First-principles data

We ran transition-state theory on r2SCAN+rVV10 on one N2 molecule in amorphous-phase HfO₂ (one amorphous cell, at the diffusion path's bottleneck, nearest atom 1.59 Å from its center in the gas-free matrix, minimum penetrant–matrix distance N–Hf 2.22 Å) (remark: not checked against measurements; a learned potential made the glass; bonds of the glass change; for the intact gas, which may also react with the glass; the gas only turns or shifts at the saddle; a lower path may be missing; uncertain by an order of magnitude or more; a real film may be far more permeable) and found that its decimal logarithm of the permeability P (mol m⁻¹ s⁻¹ Pa⁻¹) of that simulation cell in the dilute-gas limit at 25 °C is -96.8, its decimal logarithm of the permeability P (mol m⁻¹ s⁻¹ Pa⁻¹) of that simulation cell in the dilute-gas limit at 200 °C is -67.0 and its decimal logarithm of the permeability P (mol m⁻¹ s⁻¹ Pa⁻¹) of that simulation cell in the dilute-gas limit at 400 °C is -51.8. When one Xe atom in porous organosilicate glass (SiCOH) with a CH3:Si ratio of 2:3 (Si₂₇C₁₈O₄₅H₅₄ model) is calculated with transition-state theory on PBE0-D3(BJ) on r2SCAN+rVV10 geometries (remark: not checked against measurements; the glass is a bond-switching model; uncertain by an order of magnitude or more; a real film may be far more permeable; in some cells the gas only turns or shifts at the saddle, or one of the path's saddles is unconfirmed, so the barrier may be too low, or the top is approximate, as no saddle converged), the 5-cell median of log₁₀ permeability at 25 °C in the dilute limit, with permeability in mol·m/(m²·s·Pa) is -11.7, the 5-cell median of log₁₀ permeability at 200 °C in the dilute limit, with permeability in mol·m/(m²·s·Pa) is -12.4 and the 5-cell median of log₁₀ permeability at 400 °C in the dilute limit, with permeability in mol·m/(m²·s·Pa) is -12.8. We ran transition-state theory on rev-vdW-DF2 on r2SCAN+rVV10 geometries on one CO molecule in amorphous silicon oxycarbide with 9% C and no H (modelled as Si42C10O64) (remark: not checked against measurements; the glass is a bond-switching model; for the intact gas, which may also react with the glass; uncertain by an order of magnitude or more; a real film may be far more permeable) and found that its 5-cell median of log₁₀ permeability at 25 °C in the dilute limit, with permeability in mol·m/(m²·s·Pa) is -27.2, its 5-cell median of log₁₀ permeability at 200 °C in the dilute limit, with permeability in mol·m/(m²·s·Pa) is -22.8, its 5-cell median of log₁₀ permeability at 400 °C in the dilute limit, with permeability in mol·m/(m²·s·Pa) is -20.5 and its 5-cell median of log₁₀ permeability at 900 °C in the dilute limit, with permeability in mol·m/(m²·s·Pa) is -18.1. When one NH3 molecule in hydrogenated amorphous silicon carbon nitride (SiCN:H) with 21 at.% H (model composition Si₄₆N₃₂C₂₆H₂₈) (bottleneck of a single cell, ring of 9 Si + 4 C + 5 N, center 1.39 Å from nearest unperturbed host atom, min. contact H–H 1.69 Å) is calculated with transition-state theory on r2SCAN+rVV10 (remark: not checked against measurements; the glass is a bond-switching model; for the intact gas, which may also react with the glass; uncertain by an order of magnitude or more; a real film may be far more permeable), the decimal logarithm of the permeability P (mol m⁻¹ s⁻¹ Pa⁻¹) of that simulation cell in the dilute-gas limit at 200 °C is -37.2 and the decimal logarithm of the permeability P (mol m⁻¹ s⁻¹ Pa⁻¹) of that simulation cell in the dilute-gas limit at 400 °C is -30.8. When one NO molecule in amorphous-phase SiO₂ (at the bottleneck of one simulation cell, in a ring of 9 Si and 9 O, centered 2.25 Å from the nearest atom of the unperturbed glass, shortest O–O contact 2.51 Å) is calculated with transition-state theory on r2SCAN+rVV10 (remark: not checked against measurements; a learned potential made the glass; the search can miss sites where the gas takes an electron or reacts; uncertain by an order of magnitude or more; a real film may be far more permeable), the decimal logarithm of the permeability P (mol m⁻¹ s⁻¹ Pa⁻¹) of that simulation cell in the dilute-gas limit at 25 °C is -27.1, the decimal logarithm of the permeability P (mol m⁻¹ s⁻¹ Pa⁻¹) of that simulation cell in the dilute-gas limit at 200 °C is -22.8, the decimal logarithm of the permeability P (mol m⁻¹ s⁻¹ Pa⁻¹) of that simulation cell in the dilute-gas limit at 400 °C is -20.5 and the decimal logarithm of the permeability P (mol m⁻¹ s⁻¹ Pa⁻¹) of that simulation cell in the dilute-gas limit at 900 °C is -18.1. When one Ar atom in amorphous-phase Nb₂O₅ is calculated with transition-state theory on PBE0-D3(BJ) on r2SCAN+rVV10 geometries (remark: not checked against measurements; a learned potential made the glass; uncertain by an order of magnitude or more; a real film may be far more permeable; in some cells the top is approximate, as no saddle converged), the 5-cell median of log₁₀ permeability at 25 °C in the dilute limit, with permeability in mol·m/(m²·s·Pa) is -53.8, the 5-cell median of log₁₀ permeability at 200 °C in the dilute limit, with permeability in mol·m/(m²·s·Pa) is -39.2 and the 5-cell median of log₁₀ permeability at 400 °C in the dilute limit, with permeability in mol·m/(m²·s·Pa) is -31.7. We ran transition-state theory on r2SCAN+rVV10 on one Xe atom in amorphous SiOCN containing 11 atomic percent hydrogen (modeled as Si₄₀O₄₀N₁₈C₁₀H₁₄) (at the bottleneck of one simulation cell, within a ring of 7 Si, 2 N and 5 O, centered 1.79 Å from the nearest atom of the unperturbed glass, shortest contact Xe···O 2.66 Å) (remark: not checked against measurements; the glass is a bond-switching model; uncertain by an order of magnitude or more; a real film may be far more permeable) and found that its decimal logarithm of the permeability P (mol m⁻¹ s⁻¹ Pa⁻¹) of that simulation cell in the dilute-gas limit at 200 °C is -65.1 and its decimal logarithm of the permeability P (mol m⁻¹ s⁻¹ Pa⁻¹) of that simulation cell in the dilute-gas limit at 400 °C is -50.1. When one NH3 molecule in amorphous SiBCN with 8% H (modelled as Si28B24N54C8H10) (at one cell's bottleneck, centred 1.35 Å from the nearest atom of the undisturbed glass, closest contact N to H 1.63 Å) is calculated with transition-state theory on r2SCAN+rVV10 (remark: not checked against measurements; the glass is a bond-switching model; may hold only below about 10^-8 Pa; for the intact gas, which may also react with the glass; the gas only turns or shifts at the saddle; the barrier is only a lower bound for its path; a lower path may be missing; uncertain by an order of magnitude or more; a real film may be far more permeable), the decimal logarithm of the permeability P (mol m⁻¹ s⁻¹ Pa⁻¹) of that simulation cell in the dilute-gas limit at 25 °C is -26.3. We ran transition-state theory on r2SCAN+rVV10 on one NO molecule in amorphous hydrogenated carbon (a-C:H) containing 36 at.% hydrogen (C₉₆H₅₄ model) (one amorphous cell, at the diffusion path's bottleneck, nearest atom 1.7 Å from its center in the gas-free matrix, minimum penetrant–matrix distance N–H 1.81 Å) (remark: not checked against measurements; the glass is a bond-switching model; the search can miss sites where the gas takes an electron or reacts; uncertain by an order of magnitude or more; a real film may be far more permeable) and found that its decimal logarithm of the permeability P (mol m⁻¹ s⁻¹ Pa⁻¹) of that simulation cell in the dilute-gas limit at 200 °C is -23.3 and its decimal logarithm of the permeability P (mol m⁻¹ s⁻¹ Pa⁻¹) of that simulation cell in the dilute-gas limit at 400 °C is -20.8. We ran transition-state theory on r2SCAN+rVV10 on one HF molecule in Si₃₂P₄O₇₄ supercell representing PSG with Si/P = 8 (at the bottleneck of one simulation cell, within a ring of 6 Si, 2 P and 8 O, centered 2.18 Å from the nearest atom of the unperturbed glass, shortest contact H···O 1.66 Å) (remark: not checked against measurements; the glass is a bond-switching model; may hold only below about 10^-1 Pa; uncertain by an order of magnitude or more; a real film may be far more permeable) and found that its decimal logarithm of the permeability P (mol m⁻¹ s⁻¹ Pa⁻¹) of that simulation cell in the dilute-gas limit at 25 °C is -17.5. We ran transition-state theory on r2SCAN+rVV10 on one NH3 molecule in amorphous Si4O5N2 (at one cell's bottleneck, in a ring of 8 Si, 4 N and 4 O atoms, centred 1.95 Å from the nearest atom of the undisturbed glass, closest contact H to O 2.32 Å) (remark: not checked against measurements; a learned potential made the glass; may hold only below about 10^-3 Pa; uncertain by an order of magnitude or more; a real film may be far more permeable) and found that its decimal logarithm of the permeability P (mol m⁻¹ s⁻¹ Pa⁻¹) of that simulation cell in the dilute-gas limit at 25 °C is -26.4. When one NH3 molecule in hydrogenated amorphous silicon carbon nitride (SiCN:H) with 39 at.% H (model composition Si₃₆N₂₂C₂₈H₅₄) is calculated with transition-state theory on r2SCAN+rVV10 (remark: not checked against measurements; the glass is a bond-switching model; uncertain by an order of magnitude or more; a real film may be far more permeable; in some cells a lower path may be missing), the 5-cell median of log₁₀ permeability at 200 °C in the dilute limit, with permeability in mol·m/(m²·s·Pa) is -18.3 and the 5-cell median of log₁₀ permeability at 400 °C in the dilute limit, with permeability in mol·m/(m²·s·Pa) is -17.4. We ran transition-state theory on r2SCAN+rVV10 on one triplet O2 molecule in organosilicate glass (SiCOH) with one methyl group to three Si (modelled as Si30C10O55H30) (at one cell's bottleneck, centred 1.66 Å from the nearest atom of the undisturbed glass, closest contact O to H 2.32 Å) (remark: not checked against measurements; the glass is a bond-switching model; the search can miss sites where the gas takes an electron or reacts; what the saddle joins is unconfirmed; the top is approximate, as no saddle converged; uncertain by an order of magnitude or more; a real film may be far more permeable) and found that its decimal logarithm of the permeability P (mol m⁻¹ s⁻¹ Pa⁻¹) of that simulation cell in the dilute-gas limit at 25 °C is -19.6, its decimal logarithm of the permeability P (mol m⁻¹ s⁻¹ Pa⁻¹) of that simulation cell in the dilute-gas limit at 200 °C is -17.7 and its decimal logarithm of the permeability P (mol m⁻¹ s⁻¹ Pa⁻¹) of that simulation cell in the dilute-gas limit at 400 °C is -16.7. When one H2O molecule in BPSG with an atomic ratio B:P:Si = 3:2:14 (modeled as Si₂₈B₆P₄O₇₅) is calculated with transition-state theory on r2SCAN+rVV10 (remark: not checked against measurements; the glass is a bond-switching model; may hold only below about 10^2 Pa; uncertain by an order of magnitude or more; a real film may be far more permeable; in some cells a lower path may be missing), the 5-cell median of log₁₀ permeability at 25 °C in the dilute limit, with permeability in mol·m/(m²·s·Pa) is -16.8. When one Ar atom in fluorosilicate glass (SiOF) with 7% F (modelled as Si36F8O68) (at one cell's bottleneck, centred 2.44 Å from the nearest atom of the undisturbed glass, closest contact Ar to F 2.76 Å) is calculated with transition-state theory on r2SCAN+rVV10 (remark: not checked against measurements; the glass is a bond-switching model; uncertain by an order of magnitude or more; a real film may be far more permeable), the decimal logarithm of the permeability P (mol m⁻¹ s⁻¹ Pa⁻¹) of that simulation cell in the dilute-gas limit at 200 °C is -16.9, the decimal logarithm of the permeability P (mol m⁻¹ s⁻¹ Pa⁻¹) of that simulation cell in the dilute-gas limit at 400 °C is -15.9 and the decimal logarithm of the permeability P (mol m⁻¹ s⁻¹ Pa⁻¹) of that simulation cell in the dilute-gas limit at 900 °C is -14.9. When one Kr atom in sp²-bonded amorphous BN is calculated with transition-state theory on PBE0-D3(BJ) on r2SCAN+rVV10 geometries (remark: not checked against measurements; the glass is a bond-switching model; uncertain by an order of magnitude or more; a real film may be far more permeable), the 5-cell median of log₁₀ permeability at 25 °C in the dilute limit, with permeability in mol·m/(m²·s·Pa) is -93.2, the 5-cell median of log₁₀ permeability at 200 °C in the dilute limit, with permeability in mol·m/(m²·s·Pa) is -64.2 and the 5-cell median of log₁₀ permeability at 400 °C in the dilute limit, with permeability in mol·m/(m²·s·Pa) is -49.5. We ran transition-state theory on r2SCAN+rVV10 on one Ar atom in SiO₂ glass with six Si atoms per OH group (represented by Si₃₆O₇₅H₆) (at the bottleneck of one simulation cell, within a ring of 7 Si and 7 O, centered 2.17 Å from the nearest atom of the unperturbed glass, shortest contact Ar···O 2.69 Å) (remark: not checked against measurements; the glass is a bond-switching model; uncertain by an order of magnitude or more; a real film may be far more permeable) and found that its decimal logarithm of the permeability P (mol m⁻¹ s⁻¹ Pa⁻¹) of that simulation cell in the dilute-gas limit at 25 °C is -29.5, its decimal logarithm of the permeability P (mol m⁻¹ s⁻¹ Pa⁻¹) of that simulation cell in the dilute-gas limit at 200 °C is -23.8 and its decimal logarithm of the permeability P (mol m⁻¹ s⁻¹ Pa⁻¹) of that simulation cell in the dilute-gas limit at 400 °C is -20.9. When one HCl molecule in organosilica glass (SiCOH) with equimolar CH3 and Si (model composition Si₂₂C₂₂O₃₃H₆₆) (one amorphous cell, at the diffusion path's bottleneck, nearest atom 1.96 Å from its center in the gas-free matrix, minimum penetrant–matrix distance H–O 1.68 Å) is calculated with transition-state theory on r2SCAN+rVV10 (remark: not checked against measurements; the glass is a bond-switching model; one of the path's saddles is unconfirmed, so the barrier may be too low; a lower path may be missing; uncertain by an order of magnitude or more; a real film may be far more permeable), the decimal logarithm of the permeability P (mol m⁻¹ s⁻¹ Pa⁻¹) of that simulation cell in the dilute-gas limit at 200 °C is -16.0 and the decimal logarithm of the permeability P (mol m⁻¹ s⁻¹ Pa⁻¹) of that simulation cell in the dilute-gas limit at 400 °C is -15.8.